| formula | space group | system | method | calculated energy band gap [eV] |
|---|---|---|---|---|
| CdZn2O3(11-20) surface | No. 156 | 6.7 Å film | PBEsol+D3 | 1.15 |